When a hydrogen–boron defect pair (H_{i}–B_{C}) in 4H-carborundum (C(k) site, total magnetization 1 μ_B (q = -1) and 0 μ_B (q = -2)) is calculated with r2SCAN (remark: one charge is never the lowest (negative U); the pair isn't bound at some charges; one vibration describes it poorly; from an extrapolated curve; such barriers missed their lab check, and real ones can be far lower), the electron capture barrier from Marcus theory (initial charge state -1) is 0.08 eV.